{"compound": "FeIr₄Al₃", "space_group": "P4/mmm, tetragonal", "method": "HSE12s", "DOS within ~0.4 eV of EF [states/eV per atom]": 0.177, "spin polarization near the Fermi level [%]": 42.37, "largest single-site spin moment (m_max) [μ_B]": 3.881}
{"compound": "V₈Ga₂C₃N₃", "space_group": "P3̄m1, trigonal", "system": "boron on the carbon site (B_C) (site 1 of 2), 11.1% B", "method": "HSE06", "DOS within ~0.4 eV of EF [states/eV per atom]": 0.412}